{"compound": "amorphous indium-gallium oxide (1:5 In:Ga)", "system": "O atom (neighbours Ga at 1.82 Å (which has 4 O), Ga at 1.89 Å (4 O), Ga at 2.12 Å (5 O); 2.59 Å from the defect) at an O vacancy (charge 0; the missing O was bonded to 3 Ga; nearest metals Ga at 1.4 Å, Ga at 1.7 Å, Ga at 2.1 Å, Ga at 3.1 Å and Ga at 3.6 Å)", "method": "HSE06 ΔSCF on r2SCAN geometries", "remark": "not checked against measurements; a learned potential made the glass", "core-level O 1s binding-energy shift (relative to its element's mean in the defect-free film) [eV]": -0.41}
{"compound": "amorphous indium-gallium oxide (1:1 In:Ga)", "system": "O atom (bonded to 2 In and 1 Ga; 3.81 Å from the defect) at interstitial H (charge -1; as H on metal; nearest metals Ga at 1.5 Å, Ga at 2.6 Å, Ga at 2.9 Å, In at 2.9 Å and Ga at 3.0 Å)", "method": "DFT (r2SCAN)", "remark": "such values missed their lab check; a learned potential made the glass; usually not the lowest form at this charge; includes a lasting rearrangement of the glass", "quadrupole coupling C_Q of ¹⁷O [MHz]": -4.54, "field-gradient asymmetry η": 0.82}
{"compound": "Ruddlesden-Popper Sr5Ti4O13 with 1 Al for Ti and 1 Nb for Ti in 2 formula units", "system": "lowest arrangement found, stress-free, space group C2, the ideal Ruddlesden-Popper cell's axes a ≤ b", "method": "DFT (LDA)", "remark": "the same calculation in r2SCAN+rVV10 missed its lab check", "soft-mode frequency along a [cm-1]": 97, "soft-mode frequency along b [cm-1]": 95, "soft-mode frequency along c [cm-1]": 175, "soft-mode share of the ionic permittivity along a": 0.19, "soft-mode share of the ionic permittivity along b": 0.21, "soft-mode share of the ionic permittivity along c": 0.22}
{"compound": "amorphous In-Zn oxide (In:Zn = 1:1)", "system": "O atom (bonded to 3 In and 1 Zn at 2.07 to 2.30 Å), defect-free, quenched sample 5", "method": "LAK on r2SCAN geometries", "remark": "such values missed their lab check; a learned potential made the glass", "quadrupole coupling C_Q of ¹⁷O [MHz]": 3.36}
{"compound": "amorphous In-Ga-Zn-O (In:Ga:Zn = 4:1:1)", "system": "O atom (bonded to 4 In; 2.53 Å from the defect) at interstitial H (charge -1; as H on metal; nearest metals In at 1.8 Å, Zn at 2.0 Å, In at 2.6 Å, Ga at 3.0 Å and Ga at 3.2 Å)", "method": "DFT (r2SCAN)", "remark": "not checked against measurements; a learned potential made the glass; usually not the lowest form at this charge; without the cell's charged background, about 0.2 eV higher per unit of positive charge; with the core hole its sign may differ", "initial-state O 1s binding-energy shift (relative to its element's mean in the defect-free film) [eV]": 0.16, "initial-state O 1s binding-energy shift (relative to the same atom without the defect) [eV]": -0.02}
{"compound": "wurtzite GaN", "space_group": "P63mc, no. 186", "system": "Os_Ga defect, charge +3, spin 1, about C3v symmetry, nucleus: Ga with 4 N at 1.94 to 1.96 Å, 4.55 Å from the atom with the most spin, mean of 3 alike", "method": "r2SCAN on HSE06 geometries", "remark": "the sign means little, as η is near 1", "quadrupole coupling eQVzz/h of ⁶⁹Ga [MHz]": -5.93}
{"compound": "reaction Ir(CH3C(O)CHC(CH2)O)(acac)* → Ir(acac)* + CH3C(O)CHC(CH2)O* on Si-terminated IrSi(011) (axes b < a < c)", "system": "acac: acetylacetonate", "method": "optB88-vdW//rev-vdW-DF2", "remark": "the same calculation in rev-vdW-DF2 missed its lab check; the barrier may be far too high, as the path may not begin at the reactant's lowest pose", "activation barrier from the adsorbed reactant [eV]": 0.79}
{"compound": "Cl/θ-CuAl2(101) (Al/Cu-terminated), atomic adlayer", "system": "A = 1.41 nm²", "method": "RPBE//rev-vdW-DF2", "remark": "not checked against measurements; the surface itself rearranges; at best metastable in rev-vdW-DF2; lies above a mixture of thinner and denser layers in rev-vdW-DF2; may be far too high, as forms that rebuild the surface were set aside", "mean formation energy per adsorbate (10.7 per nm², against Cl2(g)) [eV]": -1.51}